First-principles data

Li₂MgPb (P6₃/mmc, no. 194), (0001) facet, 4.3 Å thick film | GGA-PBEsol | average nearest-neighbor distance: 2.769 Å | geometric slab thickness excluding atomic radii: 2.729 Å | shortest interatomic distance: 2.729 Å
Mg₃O₄Zn (R3̄m, no. 166), (112̄0) facet, 7.6 Å thick film | GGA-PBE | average nearest-neighbor distance: 2.051 Å | geometric slab thickness excluding atomic radii: 5.994 Å | shortest interatomic distance: 1.992 Å
CoPt3Si4 (Pm) | GGA-PBEsol | calculated band gap: 0.00 eV
Al2Ru (Fm-3m), (110) surface, 12.2 Å film | LDA | average nearest-neighbor distance: 2.464 Å | geometric slab thickness excluding atomic radii: 10.31 Å | shortest interatomic distance: 2.428 Å
KSn2AsBr2 (P-6m2), neutral Br vacancy, 24-atom cell | GGA-PBE (remark: doubtful: the moment doesn't fit the electron count, so bands are partly filled on this k-mesh) | net spin magnetisation per cell: 0.553 μB | maximum local spin moment: 0.135 μB
C₂K₂Pt (P3̄m1, no. 164), (112̄0) facet, 12.7 Å thick film | LDA | calculated direct band gap: 0.356 eV
MgO₂Zn (C2/m, no. 12), (010) facet, 4.5 Å thick film | r²SCAN | average nearest-neighbor distance: 2.028 Å | geometric slab thickness excluding atomic radii: 2.929 Å | shortest interatomic distance: 1.981 Å
Cd₃HgTe₄ (P4̄3m, no. 215) | SevenNet-l3i5+D3(BJ) (machine-learned potential) | maximum phonon frequency at Γ (simulation cell): 151.7 cm^-1 | energy of mixing ΔE_mix (reference states: HgTe and CdTe, both in space group F4̄3m): 3.488 meV atom⁻¹
GaInO₃ (R3c, no. 161) | GGA-PBE | direction-averaged hole mass mh (harmonic mean): 1.574 mₑ
rock-salt ScP (Fm-3m), (110) surface, 9.3 Å film | r²SCAN (remark: doubtful: it includes the strain energy of another functional's geometry) | surface energy σ: 1.71 J/m^2
HfO₆Pb₂Ti (Pmm2, no. 25), fluorine-on-oxygen substitution (next to 1 Hf), dopant: F, 8.33% | vdW-DF-cx | net spin magnetisation per cell: 0.917 μB | maximum local spin moment: 0.406 μB
Cl₂H₄MnO₂ (C2/m, no. 12) | revTPSS (remark: not the ground state) | maximum local spin moment: 4.464 μB